AlC2V [P6_3mc, No. 186], (10-10) face, t_film = 5.7 Å | DFT-PBEsol | surface energy: 1.68 J m-2
MgSeSrTe [R3m, No. 160], (11-20) face, t_film = 4.3 Å | AM05 | surface energy: 0.40 J m-2
Ta2O5 [Cmmm], (010) surface, 6.5 Å film | DFT-PBEsol | surface energy: 0.78 J m-2
CdHf4Pt [C2/m, No. 12], (100) face, t_film = 5.6 Å | PET-OMat-S (machine-learned potential) | surface energy: 2.20 J m-2
P2Ru2Y [I4/mmm, No. 139], (100) face, t_film = 10.0 Å | r2SCAN+SOC (remark: doubtful: it includes the strain energy of another functional's geometry) | surface energy: 2.00 J m-2
hcp Mn [P63/mmc], (0001) surface, 16.1 Å film | DFT-PBE (remark: doubtful) | surface energy: 2.66 J m-2
ThCr2Si2-type As2BaRu2 [I4/mmm, No. 139], (101) face, t_film = 11.9 Å | PET-MAD-S 1.6 (machine-learned potential) | surface energy: 1.36 J m-2
CoSi4Ti [Amm2, No. 38], (010) face, t_film = 5.2 Å | DFT (LDA) (remark: doubtful: it includes the strain energy of another functional's geometry) | surface energy: 1.65 J m-2
MoSi4W [C2/m, No. 12], (100) face, t_film = 7.9 Å | MACE-MPA-0 (machine-learned potential) | surface energy: 2.31 J m-2
STi [P-6m2, No. 187], (11-20) face, t_film = 6.5 Å | DFT-PBE | surface energy: 1.59 J m-2
Fe [Fm-3m, No. 225], (111) face, t_film = 7.9 Å | DFT-PBE (remark: doubtful: it includes the strain energy of another functional's geometry) | surface energy: 2.77 J m-2 [measured: Fe (phase not stated): mean surface energy = 1.915 J/m² (at high temperature, zero creep)]
C2SiW [P3m1, No. 156], (11-20) face, t_film = 6.2 Å | DFT (LDA) (remark: doubtful: it includes the strain energy of another functional's geometry) | surface energy: 2.45 J m-2